Simulation summary

Task: estimate the RPBE on r2SCAN+rVV10 geometries result for tetragonal (P4mm) BaTiO3(001) sandwiched between RuO2-terminated SrRuO3(001) electrodes under short-circuit conditions (BaO-terminated film of 17 cation planes, cubic perovskite SrRuO3 electrodes coherently strained to the film, sharp interfaces, monodomain) (remark: the same calculation in HSE06 missed its lab check; sensitive to spin; a band edge may be pinned at the Fermi level).
Answer: electron injection barrier at the electrode from which the polarization points away 0.86 eV, n-type Schottky barrier with polarisation pointing towards the interface 0.15 eV, hole SBH at the interface on the tail side of the polarization vector 1.03 eV and Schottky barrier for holes Φ_Bp (P toward the contact) 1.73 eV

Task: estimate the RPBE//rev-vdW-DF2 result for CH3C(ads) → CH3(ads) + C(ads) on Al-terminated Al3Ti(110).
Answer: intrinsic activation energy of the surface step, from the adsorbed reactant 1.83 eV

Task: estimate the RPBE//rev-vdW-DF2 result for the surface reaction CH2OH_ads → CH2_ads + OH_ads on RuAl(100), Al termination (remark: not checked against measurements).
Answer: ΔE_rxn (species adsorbed separately) -0.85 eV

Q: What does LDA give for ZrO2 in the tetragonal P42/nmc phase (in-plane lattice fixed to the polar phase's (101) plane at +3% biaxial strain, most stable orientation of this phase) (remark: the same calculation in r2SCAN+rVV10 missed its lab check; the tetragonal cell is distorted, and is tetragonal only on average)?
A: The mean static dielectric constant at fixed strain is 30.4, the static permittivity normal to the film at fixed strain, with its fourfold axis at about 45° to the film's normal is 25.7, the smallest principal static relative permittivity, strain-clamped is 20.7, the intermediate principal value of the clamped static dielectric tensor is 33.1 and the greatest principal value of the static relative permittivity tensor at zero strain change is 37.6.

Q: What does scalar-relativistic CCSD(T) give for an isolated Mg⁰–Cr⁰ atom pair (lowest electronic state found, relative to the separated-atom limit) (remark: not checked against measurements)?
A: The pair interaction energy at an interatomic distance of 0.15 Å is 9997.2 eV, the pair interaction energy at an interatomic distance of 0.2 Å is 5701.1 eV, the pair interaction energy at an interatomic distance of 0.25 Å is 3589.1 eV, the pair interaction energy at an interatomic distance of 0.3 Å is 2443.5 eV, the pair interaction energy at an interatomic distance of 0.35 Å is 1685.4 eV and the pair interaction energy at an interatomic distance of 0.4 Å is 1168.0 eV.

Q: What does RPBE//r2SCAN+rVV10 give for the etch step *Ga + *OH + HF(g) + H2O(g) → *Ga-F + H2O(g) + H2O(g) (HF turning OH into H2O, with H2O as the proton's relay, with its F going to Ga) on amorphous InGaZnO4 with 6.9 OH per nm² (1.16 nm² cell) (remark: not checked against measurements; no saddle was found; one patch of a glass that a learned potential made; the barrier from the intact adsorbed state is unknown; the surface is metastable, as it has a lower form)?
A: The overall barrier height with desorption, max(E_j − E_i) for state j after state i is 0.19 eV.

Task: estimate the PBEsol result for perovskite (CaTiO3)_8 containing 1 Ti-site Ta and 1 O-site N (most stable configuration found, fully relaxed, P1 symmetry, pseudocubic a ≤ b ≤ c) (remark: not checked against measurements; functionals disagree on how polar it is; includes local shifts around the defects).
Answer: mean polar off-centring of titanium along the a axis 0.030 angstrom, b component of the average Ti polar displacement 0.018 angstrom and avg. Ti polar shift ∥ c 0.061 angstrom

Q: What does ωB97M-V//ωB97X-D3(BJ) give for gaseous Ru(NH2)3 (name: triamidoruthenium) (remark: a ground state's spin is unsure)?
A: The ΔE_relax (cation, neutral geometry → cation geometry) is -0.45 eV.

Task: estimate the optB88-vdW//rev-vdW-DF2 result for SiH3SiH2* → SiH3* + SiH2* on Mo(111) (remark: not checked against measurements).
Answer: ΔE_rxn (species adsorbed separately) -1.75 eV

Task: estimate the ωB97M-V//r2SCAN+rVV10 result for O2 on amorphous Si2N2O with NH2, OH and NH surface densities of 1.7, 3.4 and 3.4 nm⁻² (molecular adsorbate, areal density 0.85 nm⁻²) (remark: not checked against measurements; one small patch, and a learned potential made the glass; the surface is metastable, as it has a lower form; at best metastable, as a reacted form is lower in r2SCAN+rVV10).
Answer: E_ads (negative for stable adsorption) -0.17 eV

Q: What does ωB97M-V/SMD//B3LYP-D4 with no outer waters give for aqueous [Cu(C3H6NO2)(H2O)] (distorted T-shaped, singlet, ligand bound by 1 amine N and 1 carboxyl O; ligand, in any protonation state: L-alaninate)?
A: The HOMO eigenvalue is -8.437 eV, the LUMO level (possibly a diffuse orbital) is 0.641 eV, the ΔE_solv (continuum model) is -153.9 kJ mol⁻¹ and the μ is 15.09 D.

Task: estimate the HSE06-D3(BJ)//r2SCAN+rVV10 result for the reaction O-H* + (O)2WCl3* → (O)3WCl2* + HCl (later ligand exchange; following O-H* + WCl5 → O-WCl4* + HCl and then O-H* + O-WCl4* → (O)2WCl3* + HCl; the grafted W is bonded to two O of the surface) on OH-terminated amorphous SiO2 (4.1 OH/nm²) (A = 1.45 nm² per surface cell) (remark: not checked against measurements; one patch of a glass that a learned potential made).
Answer: E_rxn to the isolated products, best site sampled 1.02 eV

Task: estimate the r2SCAN + a Boltzmann size-effect model result for half-Heusler MgNiSb (space group F-43m) ((110) top surface, current along [1-10], single crystal with fully diffuse surfaces) (remark: not checked against measurements; its bulk resistivity comes from a calculation that missed its lab check).
Answer: square-wire resistivity at 295 K and 5 nm linewidth 31.4 uOhm cm, square-wire resistivity at 295 K and 10 nm linewidth 19.6 uOhm cm and square-wire resistivity at 295 K and 20 nm linewidth 13.7 uOhm cm

Q: What does HSE06 give for B_Si–V_N in β-Si3N4 (charge -1, spin 1/2, on the N site with 3 Si at a mean 1.73 Å, about Cs symmetry, nucleus: N with 3 Si at 1.71 to 1.78 Å, 1.78 Å from the atom with the most spin) (remark: this charge is never the stable one)?
A: The N_p↑ − N_p↓ in the atom's PAW sphere is 0.012 electrons.

Task: estimate the rev-vdW-DF2 result for the transition state for diffusion of C into the Si-terminated NbSi2(10-12) surface (1.0 C atoms/nm², between its most stable site on the surface and that up to 2.15 Å deep).
Answer: height of the carbon atom over the uppermost atoms of the pristine surface -0.40 angstrom, minimum C–Si interatomic distance 1.76 angstrom, minimum C–Nb interatomic distance 2.17 angstrom and net charge on carbon (Bader partitioning) -1.97 e

Task: estimate the harmonic transition-state theory on rev-vdW-DF2 result for N(CH3)3(ads) → CH3N(CH2)CH3(ads) + H(ads) on the Cu(111) surface (remark: this method missed its lab check on barriers).
Answer: log10 of the forward rate constant in s⁻¹ at 200 °C 3.2, log10 of the forward rate constant in s⁻¹ at 300 °C 5.0, log10 of the forward rate constant in s⁻¹ at 400 °C 6.3, log10 of the backward rate constant in site⁻¹ s⁻¹ at 300 °C and unit coverages 9.7 and log10 of the reactive sticking coefficient at 300 °C -4.9